[r2SCAN] H_i near the a-Hf0.5Zr0.5O2/a-SiO2 interface, d = 0.1 Å from interface 1 into a-Hf0.5Zr0.5O2, bonding: 1 O (q = +1), 1 Hf (q = -1) (remark: one site in one model; a metastable level in HSE06; includes a wider rearrangement of the stack; not converged with the cell's size; the same calculation in HSE06 missed its lab check): defect level (0/-1) above E_V of a-Hf0.5Zr0.5O2 = 1.08 eV